{"formula": "Si self-diffusion along the Σ9 (221)[1-10] symmetric tilt grain boundary in diamond-cubic Si", "case": "charge state 0", "xc": "DFT-PBEsol", "remark": "not checked against measurements", "formation energy of the Si self-interstitial [eV]": 2.18}